{"formula": "BaPbF4", "sg": "P4/nmm", "xc": "HSE06@PBE", "theoretical VBM–CBM gap [eV]": 5.33}
{"formula": "half-Heusler TiCoAs", "sg": "F-43m", "case": "at 5 GPa", "xc": "DFT (PBEsol)", "theoretical VBM–CBM gap [eV]": 1.38}
{"formula": "cubic Mg₃CTe", "sg": "Pm3̄m, cubic", "case": "-0.8% (001) biaxial strain", "xc": "r2SCAN meta-GGA", "theoretical VBM–CBM gap [eV]": 1.09}
{"formula": "HfS2", "case": "sheet, -1% uniaxial strain along a shortest lattice vector", "xc": "HSEsol", "theoretical VBM–CBM gap [eV]": 1.97}
{"formula": "paraelectric LiNbO3", "sg": "R-3c", "xc": "GLLB-SC", "theoretical VBM–CBM gap [eV]": 4.94, "lab value": "LiNbO3 (R3c): optical gap 3.7 eV (single crystal)"}
{"formula": "tetragonal HfTiO₄", "sg": "P4̄m2, tetragonal", "xc": "B3LYP", "theoretical VBM–CBM gap [eV]": 4.15, "lab value": "HfTiO4 (orthorhombic, Pbcn): optical gap 3.42 eV (film, annealed, indirect allowed transition, XPS Hf:Ti 0.38:0.62, optical absorption)"}
{"formula": "BaSrZr2O6", "sg": "P4/mmm", "case": "-2.4% biaxial strain in the (110) plane", "xc": "HSE06@PBE", "theoretical VBM–CBM gap [eV]": 4.96}
{"formula": "W2Mo2STe7", "sg": "Cm", "xc": "rev-vdW-DF2", "theoretical VBM–CBM gap [eV]": 0.58}
{"formula": "cubic CaHfO₃", "xc": "DFT-LDA", "theoretical VBM–CBM gap [eV]": 3.47}
{"formula": "trigonal CaV₂As₂", "sg": "P3̄m1, trigonal", "case": "+1.5% (0001) biaxial strain", "xc": "DFT-LDA", "theoretical VBM–CBM gap [eV]": 0.00}
{"formula": "CaBiO3", "sg": "P21/c", "xc": "HSE06@PBE", "theoretical VBM–CBM gap [eV]": 1.50}
{"formula": "GeSi9C2", "sg": "P3m1", "xc": "optB86b-vdW", "theoretical VBM–CBM gap [eV]": 0.00}
{"formula": "trigonal Hf₂NbN₃", "sg": "P3̄m1, trigonal", "case": "[0001] axis strained uniaxially by +1.5%", "xc": "DFT (PBE)", "theoretical VBM–CBM gap [eV]": 0.00}
{"formula": "CrBr₃", "case": "two-dimensional crystal", "xc": "HSEsol", "theoretical VBM–CBM gap [eV]": 3.23}
{"formula": "B2 NiGa", "sg": "Pm-3m", "case": "-2% biaxial strain in the (110) plane", "xc": "revTPSS", "theoretical VBM–CBM gap [eV]": 0.00}
{"formula": "zinc-blende InP", "sg": "F-43m", "xc": "HSE06 hybrid DFT", "theoretical VBM–CBM gap [eV]": 1.23, "lab value": "band gap 1.41 eV"}